Computed values

Compound; Space group; System; Method; Calculated largest E_g near the Fermi energy [eV]; Calculated E_LUMO − E_HOMO [eV]
LaZnF5; #15; neutral oxygen in an interstitial position, 28-atom simulation cell; rev-vdW-DF2; 3.411; 3.411